First-principles data

HSE06 gives the (100) surface of ZrRuAl in Cmcm (4.1 Å film) a vacuum work function of 4.42 eV.